First-principles data

At the DFT (r2SCAN) level, AcNi5 [P6/mmm] shows a vF (rms) of 3.42 10⁵ m/s, a plasma frequency along the a axis of 3.71 eV, an ωp (E ∥ b) of 3.71 eV and a plasma frequency ωp along c of 4.32 eV.